Computed values

Crystal, Symmetry, System, Theory, Remark, Axial component b of the ¹⁸¹Ta hyperfine tensor (A∥ = A_iso + 2b) [MHz]
4H-silicon carbide, "P63mc, #186", "Ta dopant on a Si site (TaSi), 4H polytype, charge 0, spin 1/2, on the quasi-cubic site of Si, about C1 symmetry, nucleus: Ta with 5 C at 2.02 to 2.92 Å, part of the defect and with the most spin", hybrid DFT (HSE06), "transition-metal guests' couplings missed their lab check; not fully relaxed; the orbital term is left out, and may be large; the isotropic part lacks core polarization; in a test radical the isotropic part was over 25% off the all-electron value", -46.7